TPSS predicts that AgAu3SnSb (Pmm2) has a D(E) averaged from about 0.4 eV below to about 0.4 eV above EF of 0.324 states/eV per atom.

BEEF-vdW gives TaNb7Mo4 (I4/mmm) a D(E) averaged from about 0.4 eV below to about 0.4 eV above EF of 1.002 states/eV per atom and an enthalpy of mixing ΔH_mix from the P4/mmm end members Ta2Mo and Nb2Mo of 4.072 meV/atom.

HSE06 gives InGa5N3As3 (P3m1) a D(E) averaged from about 0.4 eV below to about 0.4 eV above EF of 0.088 states/eV per atom.

r2SCAN+SOC predicts that TaW2N3 (P31m) has a D(E) averaged from about 0.4 eV below to about 0.4 eV above EF of 0.491 states/eV per atom.

r2SCAN predicts that Au2TeS (Cmc21) has a D(E) averaged from about 0.4 eV below to about 0.4 eV above EF of 0.163 states/eV per atom.

HLE17 gives Ti2TaNbCu8 (C2/m) (+2% biaxial strain in the (010) plane) a D(E) averaged from about 0.4 eV below to about 0.4 eV above EF of 0.533 states/eV per atom.

PBEsol predicts that NbAl (C2/m) has a D(E) averaged from about 0.4 eV below to about 0.4 eV above EF of 0.483 states/eV per atom and a highest Γ-point phonon frequency of the simulation cell of 327.9 cm⁻¹.

vdW-DF-cx predicts that CoPt2Pd (P-1) has a D(E) averaged from about 0.4 eV below to about 0.4 eV above EF of 1.307 states/eV per atom, a spin polarization P close to the Fermi level of -48.87 % and a largest atomic spin magnetic moment of 1.982 μB.

r2SCAN predicts that LaLuAg2O2 (Imma) has a D(E) averaged from about 0.4 eV below to about 0.4 eV above EF of 0.234 states/eV per atom and a highest Γ-point phonon frequency of the simulation cell of 585.8 cm⁻¹.

HSE12s predicts that Hf3TeSe (Cmcm) has a D(E) averaged from about 0.4 eV below to about 0.4 eV above EF of 0.311 states/eV per atom.

BEEF-vdW gives ZrNb3S8 (P-3m1) a D(E) averaged from about 0.4 eV below to about 0.4 eV above EF of 0.526 states/eV per atom.

r2SCAN predicts that LaNi2P2 (I4/mmm) (remark: doubtful: it relaxed to a cell whose proportions differ from the given one's by over 8%) has a D(E) averaged from about 0.4 eV below to about 0.4 eV above EF of 0.657 states/eV per atom.